Computed values

Formula  Symmetry  System  measured  Theory  Result
GaO(OH)  P2_1/c, monoclinic  -  -  DFT (r2SCAN)  total magnetic moment per atom 0.00 μB per atom
ordered Ge0.75Si0.25O2  P3_221, trigonal  -  -  DFT (r2SCAN)  ΔEf -2.07 eV per atom
IrPS  P213  -  IrPS (pyrite type): density = 9.4 g/cm³ (298 K, X-ray density)  DFT (r2SCAN)  density 9.31 g/cc; energy above the convex hull of competing phases 14 meV per atom; atomization energy per atom 5.36 eV per atom
BaCuSi  P213  (110) surface  -  DFT (r2SCAN)  vacuum work function 2.00 eV